| Formula | Space group | System | Functional | Remark | Result |
|---|---|---|---|---|---|
| Nd3SiN | Pm-3m | - | HISS | doubtful: the cells may be in different spin or electronic states, so their differences needn't come from the stated change | near-Fermi-level density of states (DOS, window half-width ≈ 0.2 eV) 0.470 states/eV per atom; spin polarization near the Fermi level 15.29 %; maximum site-projected spin moment 3.025 Bohr magnetons |
| BiSc$_2$O$_2$ | I4/mmm, no. 139 | same cell size and shape as Y$_2$BiO$_2$ | TM | - | near-Fermi-level density of states (DOS, window half-width ≈ 0.2 eV) 0.138 states/eV per atom |
| NiLaO$_2$ | P4/mmm, no. 123 | (100) biaxial strain, ε = -1% | LDA (VWN) | - | near-Fermi-level density of states (DOS, window half-width ≈ 0.2 eV) 0.308 states/eV per atom; average Fermi velocity 4.893 10⁵ m/s; maximum site-projected spin moment 0.000 Bohr magnetons |
| WNbVC$_3$ | I4mm, no. 107 | uniaxially strained by +0.5% along [100] | r²SCAN | - | near-Fermi-level density of states (DOS, window half-width ≈ 0.2 eV) 0.459 states/eV per atom; elastic strain energy 0.380 meV atom⁻¹; uniaxial tensile stress (negative in compression) 2.362 GPa |
| Ba2IrO4 | I4/mmm | -1.5% uniaxial strain along [110], other dimensions held | TM | - | near-Fermi-level density of states (DOS, window half-width ≈ 0.2 eV) 0.522 states/eV per atom; elastic strain energy 2.901 meV atom⁻¹; uniaxial tensile stress (negative in compression) -3.690 GPa |
| Ti3MoC2As2 | P3m1 | - | TM | - | near-Fermi-level density of states (DOS, window half-width ≈ 0.2 eV) 0.237 states/eV per atom |
| Cu$_4$YLi | F-43m, no. 216 | - | r²SCAN | - | near-Fermi-level density of states (DOS, window half-width ≈ 0.2 eV) 0.621 states/eV per atom |
| ZnAuLa$_2$ | Pm, no. 6 | - | GGA-PBEsol | - | near-Fermi-level density of states (DOS, window half-width ≈ 0.2 eV) 1.083 states/eV per atom; average Fermi velocity 2.395 10⁵ m/s; direction-averaged Drude plasma frequency 3.081 eV; orientation-averaged ρλ product 16.52 10⁻¹⁶ Ω m² |
| InY$_3$N | Pm-3m, no. 221 | - | WC | - | near-Fermi-level density of states (DOS, window half-width ≈ 0.2 eV) 0.396 states/eV per atom |
| SnAuPd$_2$ | Fm-3m, no. 225 | - | v2-sregTM | - | near-Fermi-level density of states (DOS, window half-width ≈ 0.2 eV) 0.384 states/eV per atom; average Fermi velocity 9.529 10⁵ m/s |
| AuTi$_2$ | I4/mcm, no. 140 | - | rev-vdW-DF2 | - | near-Fermi-level density of states (DOS, window half-width ≈ 0.2 eV) 1.424 states/eV per atom |
| HfZrZnIn | P4mm | - | mBEEF | - | near-Fermi-level density of states (DOS, window half-width ≈ 0.2 eV) 0.839 states/eV per atom; average Fermi velocity 3.103 10⁵ m/s |
| Ga$_2$Rh$_2$Ge | P-3m1, no. 164 | - | HISS | - | near-Fermi-level density of states (DOS, window half-width ≈ 0.2 eV) 0.309 states/eV per atom |
| RhSrSi | P4/nmm, no. 129 | - | optPBE-vdW | - | near-Fermi-level density of states (DOS, window half-width ≈ 0.2 eV) 0.530 states/eV per atom |
| AlAuCu$_6$ | P-6m2, no. 187 | - | r²SCAN | doubtful | near-Fermi-level density of states (DOS, window half-width ≈ 0.2 eV) 0.235 states/eV per atom |
| Ag$_3$ScLa$_2$ | P4/mmm, no. 123 | - | HSEsol | - | near-Fermi-level density of states (DOS, window half-width ≈ 0.2 eV) 0.701 states/eV per atom; Voigt–Reuss–Hill shear modulus 21.94 GPa; isotropic Young's modulus in the Voigt–Reuss–Hill (VRH) scheme 58.93 GPa; second-order elastic constant C$_{11}$ 72.74 GPa; second-order elastic constant C$_{12}$ 49.07 GPa; second-order elastic constant C$_{13}$ 59.07 GPa |